At the HISS level, the (010) surface plane of Ni3Sb2As2 (#14) (12.7 Å film) shows a density of states within about 0.2 eV of the Fermi energy of 0.380 states/eV per atom.
At the PBEsol level, the (10-10) surface plane of PdNiCu2 (#166) (4.5 Å film) shows a density of states within about 0.2 eV of the Fermi energy of 1.020 states/eV per atom, a spin polarisation of the electronic states near the Fermi level of -47.44 % and a largest atomic spin magnetic moment of 0.635 μ_B.
According to r2SCAN, a (0001) slab of Mn3Co (about 8 Å thick, with Ni for the outermost Co) has a density of states within about 0.2 eV of the Fermi energy of 0.992 states/eV per atom.
At the r2SCAN level, the (110) surface of Y4NbN5 (I4) (15.8 Å film) shows a density of states within about 0.2 eV of the Fermi energy of 0.340 states/eV per atom.
At the LDA level, Co2ZrGe2 (#139) shows a density of states within about 0.2 eV of the Fermi energy of 0.672 states/eV per atom.
At the r2SCAN level, the (101) surface plane of ScTa2Ga4 (#139) (12.6 Å film) shows a density of states within about 0.2 eV of the Fermi energy of 0.505 states/eV per atom.
At the PBEsol level, the (010) surface plane of B4NP2As (#8) (4.6 Å film) shows a density of states within about 0.2 eV of the Fermi energy of 0.327 states/eV per atom.
According to PBEsol, AlB2-type titanium diboride (#191) has a density of states within about 0.2 eV of the Fermi energy of 0.135 states/eV per atom.
At the r2SCAN level, SrNiAl2 (Cmcm) shows a density of states within about 0.2 eV of the Fermi energy of 0.464 states/eV per atom.
According to HSEsol, the (110) surface of Ag5Al2 (I4/mmm) (10.8 Å film) has a density of states within about 0.2 eV of the Fermi energy of 0.293 states/eV per atom.
According to r2SCAN, the (001) surface plane of Zr5S2 (#15) (9.6 Å film) has a density of states within about 0.2 eV of the Fermi energy of 0.873 states/eV per atom.
At the r2SCAN level, the (110) surface of Rh8Ni (I4/mmm) (5.6 Å film) shows a density of states within about 0.2 eV of the Fermi energy of 1.518 states/eV per atom.
According to r2SCAN, the (110) surface plane of NbV2Mo (#123) (4.3 Å film) has a density of states within about 0.2 eV of the Fermi energy of 1.522 states/eV per atom.
According to HSE06, the (10-11) surface plane of Ba2Sr7 (#164) (10.5 Å film) has a density of states within about 0.2 eV of the Fermi energy of 1.299 states/eV per atom.
According to r2SCAN, the (10-10) surface plane of Sc2RhGa3 (#194) (4.5 Å film) has a density of states within about 0.2 eV of the Fermi energy of 0.718 states/eV per atom.
At the LDA level, Li2CaGe (#225) shows a density of states within about 0.2 eV of the Fermi energy of 0.051 states/eV per atom.
At the r2SCAN+SOC level, the (11-20) surface plane of Nb2WCN2 (#187) (8.8 Å film) shows a density of states within about 0.2 eV of the Fermi energy of 0.404 states/eV per atom.
At the PBEsol level, the (001) surface plane of Pd8AuIn2 (#71) (6.0 Å film) shows a density of states within about 0.2 eV of the Fermi energy of 0.976 states/eV per atom.
According to r2SCAN, the (110) surface plane of Co2PdNi2 (#139) (3.6 Å film) has a density of states within about 0.2 eV of the Fermi energy of 1.191 states/eV per atom, a spin polarisation of the electronic states near the Fermi level of -67.57 % and a largest atomic spin magnetic moment of 2.174 μ_B.
At the HSE06 level, CaAuAl2 (#63) shows a density of states within about 0.2 eV of the Fermi energy of 0.250 states/eV per atom.
According to r2SCAN, a (001) slab of Li2CuSn2 (about 10 Å thick, with Zn for the outermost Li) (remark: doubtful) has a density of states within about 0.2 eV of the Fermi energy of 0.473 states/eV per atom.
At the PBEsol level, the (110) surface plane of ordered Hf0.5Zr0.5Ga (#109) (5.4 Å film) shows a density of states within about 0.2 eV of the Fermi energy of 0.794 states/eV per atom.
According to rMS-RPBEl, La2Al2Ge (#63) has a density of states within about 0.2 eV of the Fermi energy of 0.724 states/eV per atom.
According to r2SCAN+SOC, the (10-10) surface plane of Mg3Y3Au2Ga (#189) (13.1 Å film) has a density of states within about 0.2 eV of the Fermi energy of 0.674 states/eV per atom.
According to r2SCAN, a (101) slab of Nb2Pt (about 12 Å thick, with Hf for the outermost Nb) has a density of states within about 0.2 eV of the Fermi energy of 0.996 states/eV per atom.
At the PBEsol level, the (10-10) surface plane of Hf2AlC MAX phase (#194) (8.4 Å film) shows a density of states within about 0.2 eV of the Fermi energy of 0.536 states/eV per atom.
At the PBEsol level, Hf3TiIn (#63) shows a density of states within about 0.2 eV of the Fermi energy of 0.950 states/eV per atom.
According to BLYP, the (11-20) surface plane of PdAuSnBi (#156) (4.3 Å film) has a density of states within about 0.2 eV of the Fermi energy of 0.526 states/eV per atom.
According to SCAN+rVV10, Ti2NiAs (#11) has a density of states within about 0.2 eV of the Fermi energy of 0.724 states/eV per atom.
At the PBEsol level, the (110) surface plane of Mg4La2PtAg (#38) (7.8 Å film) shows a density of states within about 0.2 eV of the Fermi energy of 0.777 states/eV per atom.
According to r2SCAN, the (100) surface plane of Zr4Mn (#87) (11.7 Å film) has a density of states within about 0.2 eV of the Fermi energy of 0.900 states/eV per atom.
At the PBEsol level, a (001) slab of IrGeSe (about 14 Å thick (on the ordered crystal's own axes), with Te for the outermost Se) (remark: doubtful: the average over energy may be far from the value at the Fermi level itself, and can even change the other way) shows a density of states within about 0.2 eV of the Fermi energy of 0.256 states/eV per atom.